Simulation summary

the gas-phase ion-pair formation e⁻ + BMe2(OAc) → BMe(OAc)⁺ + CH3⁻ + e⁻ by B2GP-PLYP-D3(BJ)//ωB97X-D3(BJ) (remark: not checked against measurements) -> thermochemical threshold energy at 0 K 9.96 eV
a-Al2O3 with a surface OH coverage of 7.2 per nm², reaction O-H* + MoOCl4 → O-MoOCl3* + HCl at a full inhibitor layer of butylphosphonic acid (bound by BuPO3H2 + OH* → PC4H10O3* + H2O; 5.4 per nm²), less one molecule per cell,, 1.11 nm² cell by HSE06-D3(BJ)//r2SCAN+rVV10 (remark: not checked against measurements; from a constrained structure, not a true saddle; one patch of a glass that a learned potential made; the reference layer relaxed to a lower form; the slab has a lower form; the true top may be higher) -> transition-state energy (relative to the separated reactants) 0.99 eV, activation barrier (from the adsorbed state) 2.02 eV, shift of the transition-state energy by the inhibitor (inhibited less uninhibited surface, each at its best site) 2.36 eV
interstitially incorporated Ga in amorphous AlN, mean over cells' lowest sites by HSE06 on r2SCAN geometries (remark: not checked against measurements; a learned potential made the glass) -> transition level above valence band (+3/+1) 1.46 eV
solid Ga2(NHtBu)2Cl4, molecular crystal, space group P21/c, 2 formula units per primitive cell by rev-vdW-DF2 -> mean Ga-Cl bond length 2.178 Å, mean Ga-N bond length 1.998 Å, shortest intermolecular Cl-H contact 2.51 Å, shortest intermolecular H-H contact 2.27 Å, shortest intermolecular C-H contact 2.99 Å
alpha-quartz SiO2, N–N complex (N_O–N_O), charge +1, spin 1/2, about C1 symmetry, nucleus: O with 2 Si at 1.60 to 1.62 Å, 2.74 Å from the atom with the most spin by PBEsol on HSE06 geometries -> isotropic ¹⁷O hyperfine coupling a -3.10 MHz, axial ¹⁷O hyperfine coupling b (A∥ = a + 2b) -4.73 MHz, quadrupole coupling eQVzz/h of ¹⁷O -5.09 MHz, net spin on the atom (in its Voronoi cell) 0.027 electrons
amorphous oxide with a metal composition of In:Ga:Zn = 3:2:1, O atom (bonded to 3 In; 3.15 Å from the defect) at an O vacancy holding one H (charge +1; as H on metal; the missing O was bonded to 2 In, 1 Ga and 1 Zn; nearest metals Ga at 1.9 Å, Zn at 2.5 Å, In at 2.7 Å, In at 3.1 Å and In at 3.6 Å) by HSE06 on r2SCAN geometries (remark: such values missed their lab check; a learned potential made the glass) -> quadrupole coupling C_Q of ¹⁷O 5.77 MHz
amorphous Ga-Zn oxide (Ga:Zn = 1:1), Zn atom (bonded to 3 O; to 4 O without the defect; 2.62 Å from the defect) at an O vacancy (charge +2; the missing O was bonded to 2 Ga and 2 Zn; nearest metals Ga at 2.5 Å, Zn at 2.6 Å, Zn at 3.0 Å, Ga at 3.1 Å and Zn at 3.1 Å) by r²SCAN (remark: such values missed their lab check; a learned potential made the glass) -> quadrupole coupling C_Q of ⁶⁷Zn 51.9 MHz, field-gradient asymmetry η 0.04
elementary step CH3CHCH* + * → CH3CCH* + H* on Ir(111) by harmonic transition-state theory on optB88-vdW//rev-vdW-DF2 (remark: the same calculation in rev-vdW-DF2 missed its lab check on barriers) -> log10 of the forward rate constant in s⁻¹ (200 °C) 9.7, log10 of the forward rate constant in s⁻¹ (300 °C) 10.3, log10 of the forward rate constant in s⁻¹ (400 °C) 10.7, log10 of the backward rate constant in s⁻¹ (300 °C, per site at unit coverages) 5.5
bare cubic TaN(100), distorted, S atom (in F2S; bonded to 2 F, and to Ta of the surface) of reacted SF6 (split into F2S (on Ta) and 4 × F (on Ta)), coverage 0.65 per nm² by r2SCAN on r2SCAN+rVV10 geometries (remark: the thin slab distorts; the surface is metastable, as it has a lower form; other products may be lower) -> Bader charge of S (ground state) 1.32 e, Bader charge of S (with the core hole, counting its charge) 0.88 e, adsorbate's gain of Bader electrons with the core hole (which overstates the charge transfer) 1.06
transfer of hfac from adsorbed Rh(hfac)(CO) to the Rh(211) surface to leave adsorbed Rh(CO), hfac: hexafluoroacetylacetonate by rev-vdW-DF2 (remark: this method puts whole depositions too far uphill) -> reaction energy (each species adsorbed separately) -0.12 eV
an O vacancy near the interface of amorphous HfO2 on amorphous In3GaZn2O8, 2.8 Å into the amorphous In3GaZn2O8 from interface 2, at a site bonded to 3 In + 1 Zn by HISS (remark: one site in one model; the glass itself may hold the carrier; a lower structure may be missing; the same calculation in HSE06 missed its lab check) -> transition level above valence band of amorphous In3GaZn2O8 (+2/0) 2.80 eV
4H-SiC, Pd at the Si position (Pd_Si), on the 2b site with 4 C neighbours at a mean 1.89 Å by r²SCAN (remark: the spin is unsure) -> unpaired electrons (charge +2) 0.0, unpaired electrons (charge +1) 1, unpaired electrons (charge 0) 2, unpaired electrons (charge -1) 3, unpaired electrons (charge -2) 2, local moment on the Pd atom (charge +1, in its PAW sphere) 0.29 μB
Si(100)-(2×1), with one Cl on each dimer atom, etch step (*Si)2(*SiCl)SiCl + H2O(g) → (*Si)2SiCl(OH) + *SiHCl (H2O breaking the Si-Si dimer bond), 1.18 nm² cell by rev-vdW-DF2//r2SCAN+rVV10 (remark: r2SCAN+rVV10 missed its lab check on barriers) -> activation barrier (from the adsorbed state) 1.27 eV, transition-state energy (relative to the separated reactants) 1.14 eV, reverse barrier 1.32 eV, overall barrier (largest rise from any state to a later one) 1.27 eV
amorphous oxide with a metal composition of In:Ga:Zn = 1:3:2, In atom (bonded to 5 O at 2.09 to 2.19 Å), defect-free, quenched sample 3 by LAK on r2SCAN geometries (remark: such values missed their lab check, which had only other elements; a learned potential made the glass) -> quadrupole coupling C_Q of ¹¹⁵In 134 MHz
O2 adsorbed on TiN(111), with a full layer of O in the places of the next N, and H on one O in three, coverage 1.08 per nm², intact by rev-vdW-DF2 (remark: an idealized termination; at best metastable, as a reacted form is lower in r2SCAN+rVV10; a bond of the surface opens) -> shortest bond from adsorbate O to surface Ti 1.82 Å
an O vacancy with added 2 H near the interface of amorphous Al2O3 on amorphous InGaZn4O7, 2.2 Å into the amorphous InGaZn4O7 from interface 1 by r²SCAN (remark: one site in one model; a lower structure may be missing; the passivant doesn't stay bonded at the defect; includes a wider rearrangement of the stack; not checked against measurements) -> binding energy (positive if bound) relative to 2 free H atoms (Fermi level at the VBM of amorphous InGaZn4O7) 7.70 eV, binding energy (positive if bound) relative to 2 free H atoms (Fermi level at mid-gap of amorphous InGaZn4O7) 6.38 eV
one Na adatom on unsupported graphene with one missing C atom, under 2% biaxial tension by rev-vdW-DF2 on r2SCAN+rVV10 geometries (remark: the same calculation in r2SCAN+rVV10 missed its lab check; the saddle is unconfirmed) -> energy relative to the free atom (at the transition state for passing through) 2.89 eV
isolated neutral Cs–Hg atom pair, lowest electronic state found, the interaction energy over the bare nuclei's repulsion by scalar-relativistic r2SCAN (remark: not checked against measurements) -> screening function (2.6 Å apart) 6.27e-05, screening function (2.8 Å apart) 4.05e-05, screening function (3 Å apart) 2.24e-05, screening function (3.25 Å apart) 7.65e-06, screening function (3.5 Å apart) -4.14e-07, screening function (3.75 Å apart) -4.46e-06
SrPtSb (P-6m2), r2SCAN structure by r2SCAN + spin-orbit coupling + Boltzmann transport with a constant mean free path (remark: the same calculation in r2SCAN missed its lab check; without dispersion, so weakly bound layers or chains may lie too far apart; so anisotropic that a polycrystal's value can lie far from the mean) -> apparent carrier density from the size of the mean Hall coefficient at 295 K 1.66 ×10²² cm⁻³, Hall mobility at 295 K per nm of mean free path 2.31 cm²/(V s)
reaction RuF5(g) + 5/2 H2(g) → Ru(s) + 5 HF(g) by RPBE//rev-vdW-DF2 (remark: this method missed its lab check, putting depositions too far uphill) -> electronic reaction energy -4.16 eV, reaction free energy with each gas at 1 bar (200 °C) -4.83 eV, reaction free energy with each gas at 1 bar (300 °C) -5.04 eV, reaction free energy with each gas at 1 bar (400 °C) -5.24 eV
hydroxylated (-111) face of monoclinic-phase HfO2 bearing 2.3 terminal and 2.3 bridging OH groups per square nanometer, Zr atom (bonded to 3 N and 5 C) of intact adsorbed ZrCp(NMe2)3, coverage 0.76 per nm² by r2SCAN ΔSCF on r2SCAN+rVV10 geometries (remark: not checked against measurements; less sure for a transition metal in a compound) -> core-level Zr 3d5/2 binding-energy shift (relative to Zr bonded to 3 N and 5 C in gaseous ZrCp(NMe2)3) 0.72 eV, initial-state part of the Zr 3d5/2 shift (relative to Zr bonded to 3 N and 5 C in gaseous ZrCp(NMe2)3) 1.59 eV, final-state (screening) part of the Zr 3d5/2 shift (relative to Zr bonded to 3 N and 5 C in gaseous ZrCp(NMe2)3) -0.87 eV
InGaZnO4 (R3m) with S on 6.25% of the O sites (3.1×10²¹ cm⁻³), crystal with Ga and Zn in separate layers, periodic array of neutral dopants, site beside 1 Ga and 3 Zn, at the undoped r2SCAN lattice, site symmetry 3m, no spin-orbit coupling by HSE06 on r2SCAN geometries (remark: not checked against measurements; another form is close in energy, and other methods may prefer it) -> shift on doping of the lowest level into which the valence band edge splits -1.176 eV, spectral weight of the lowest level into which the valence band edge splits 9 %, shift on doping of the second-lowest level into which the valence band edge splits -0.341 eV, spectral weight of the second-lowest level into which the valence band edge splits 15 %, shift on doping of the third-lowest level into which the valence band edge splits 0.611 eV, spectral weight of the third-lowest level into which the valence band edge splits 56 %
amorphous In-Zn-O with In:Zn = 5:1, In atom (neighbours O at 2.09, 2.13, 2.18, 2.18 and 2.18 Å; H at 1.87 Å; nearest metal In at 3.13 Å; 1.87 Å from the defect) at an O vacancy holding one H (charge -1; as H on metal; the missing O was bonded to 3 In; nearest metals In at 1.9 Å, In at 2.0 Å, In at 2.4 Å, In at 2.7 Å and Zn at 4.0 Å) by r²SCAN (remark: not checked against measurements; a learned potential made the glass; the structure isn't a minimum in HSE06; it may ionize in a larger cell; metals trap two of the electrons, and in HSE06 such forms are almost never as stable as charge +1; without the cell's charged background, about 0.2 eV higher per unit of positive charge; with the core hole its sign may differ) -> initial-state In 1s binding-energy shift (relative to its element's mean in the defect-free film) -0.59 eV, initial-state In 1s binding-energy shift (relative to the same atom without the defect) -0.12 eV
isolated Cs atom on substrate-free single-layer h-BN with a 21.8° misorientation tilt boundary of pentagons and heptagons having homonuclear B-B bonds, where it lands from below by r2SCAN+rVV10 -> Bader charge of Cs 0.82 e, Hirshfeld moment of Cs 0.11 μB, net spin moment 1 μB, shortest Cs-B distance 3.04 Å, shortest Cs-N distance 3.26 Å
gaseous GaH2Me⁺, doublet, cation of: dihydrido(methyl)gallium by ωB97X-D3(BJ) -> zero-point energy 1.267 eV, highest harmonic wavenumber 3264 cm-1
amorphous Si2N2O, reaction Si-N + NH3 → Si-NH2 + H-N of one molecule with one Si-N bond, at one 1.69 Å bond picked as typical, with the attacked Si bonded to 1 O and 3 N, and the leaving N to 3 Si at angles of 90° and 156° to the bond by rev-vdW-DF2 on r2SCAN+rVV10 geometries (remark: not checked against measurements; a learned potential made the glass) -> energy of the molecule beside the bond before it reacts (relative to the free gas and the empty glass) 0.95 eV
gas-phase reaction SiI4 → SiI3 + I by CCSD(T)//PBE0-D3(BJ) -> bond dissociation enthalpy at 298 K 269.9 kJ/mol
fluorine-assisted activation H2* + F* → HF* + H* on Mo(110) precovered with 7.1 F per nm², 1.12 nm² cell by r2SCAN+rVV10//rev-vdW-DF2 (remark: not checked against measurements; the layer rearranges into a higher form than its reference, and a lower one may exist; an adsorbed state may be short-lived) -> reaction energy (each species adsorbed separately) 0.39 eV
CoSi2 (#225), Ta at the Co position (Ta_Co) by optB86b-vdW on r2SCAN geometries (remark: not checked against measurements) -> solution energy (against bulk Ta and bulk Co) 3.01 eV
tetragonal (P42/nmc) Hf0.5Zr0.5O2 with Tb on 12.5% of the cation sites and compensating vacancies on 3.12% of the O sites, stress-free, one quasi-random Hf14Zr14Tb4O62 cell by PBEsol (remark: the same calculation in r2SCAN+rVV10 missed its lab check; the tetragonal cell is distorted, and is tetragonal only on average; nearer to cubic than to tetragonal) -> mean static permittivity (at fixed strain) 32.0, lowest principal static permittivity (at fixed strain) 27.0, middle principal static permittivity (at fixed strain) 33.4, highest principal static permittivity (at fixed strain) 35.7
aqueous conversion of [Ta(C2H3O2)(OH)4(H2O)] (octahedral, singlet, ligand bound by 1 carboxyl O) to [TaO(C2H3O2)(OH)2(H2O)] (octahedral, singlet, ligand bound by 2 carboxyl O), balanced by liquid water; ligand, in any protonation state: acetate by ωB97M-V/SMD//B3LYP-D4 with no outer waters (remark: not checked against measurements) -> standard Gibbs energy change at 25 °C 14.1 kJ/mol
substitutional Y on the Hf site with a paired O vacancy at the 180° domain boundary on the (010) plane in polar Pca2₁ Hf0.5Zr0.5O2, with the tetragonal pattern kept and the polar layers in register, cations ordered in planes that alternate along c, charge +1, defect at (0, 0, 0) and (-0.25, -0.25, 0.25) of the non-polar parent's cell, 3-fold O site, one defect per 53 Å² of wall by r2SCAN+rVV10 (remark: not checked against measurements; uncorrected for its images' field, which can attract the wall) -> size of its energy difference between the two domains 0.068 eV